First-principles data

C4H12F6N2Si (C2/c) by r²SCAN with spin–orbit coupling → spin-orbit-induced spin splitting in the valence band 0.00 meV, k-linear spin-splitting coefficient of the valence band 0.00 eV Å, spin splitting of the conduction band 0.00 meV, coefficient α of the linear-in-k spin splitting in the conduction band 0.00 eV Å
Ni3Sr2 (Cmce, No. 64) by r²SCAN → resistivity × MFP, worst axis 45.5 ×10⁻¹⁶ Ω m²
In2CuMg6 (P-62m, No. 189) by r²SCAN → average partial charge on magnesium by Bader partitioning 1.42 e, average partial charge on copper by Bader partitioning -3.55 e, average partial charge on indium by Bader partitioning -2.47 e
Ag2Rb2SiS4 (C2/c, No. 15) by HSE06 → theoretical smallest direct gap 3.64 eV, theoretical band gap with SOC 3.52 eV
IrMgCl6 (C2, No. 5) by r²SCAN+rVV10 → formation energy per atom -1.3 eV atom⁻¹
ordered BaIn0.5Ga1.5Ge2 (P-4m2, No. 115) by r²SCAN → unscreened free-carrier plasma energy ħω_p 5.42 eV, smallest principal Drude plasma energy ħω_p 1.33 eV, first (lowest) plasmon energy 11.99 eV, solar energy absorption of an opaque layer 39 %, fraction of daylight transmitted by a 10-nm-thick film 18 %, hyperbolic bandwidth 0.88 eV
ZnPd2Am2 (Immm, No. 71) by r²SCAN → imaginary dielectric function ε2 (interband only) at 0.5 eV 48, imaginary dielectric function ε2 (interband only) at 0.75 eV 39, imaginary dielectric function ε2 (interband only) at 1 eV 37, imaginary dielectric function ε2 (interband only) at 1.25 eV 26, imaginary dielectric function ε2 (interband only) at 1.5 eV 19, imaginary dielectric function ε2 (interband only) at 2 eV 15
Li2PdTeO6 (Pnn2) by r²SCAN → 4d-projected electron count per Pd site in the occupied bands 7.8, occupied Pd 4d band centre relative to the VBM -3.71 eV, 5s-projected electron count per Te site in the occupied bands 0.7, occupied Te 5s band centre relative to the VBM -9.85 eV, 5p-projected electron count per Te site in the occupied bands 1.3, occupied Te 5p band centre relative to the VBM -5.71 eV